compound, system, method, remark, 1-standard-deviation spread of the O 1s XPS chemical shift over 24 sites [eV]
amorphous oxide with a metal composition of In:Ga:Zn = 1:3:6, O atom (of those within 4 Å) whose 1s level changes most at an O vacancy holding one H (charge +1), r2SCAN ΔSCF, not checked against measurements; a learned potential made the glass; some sites include a lasting rearrangement of the glass, 0.40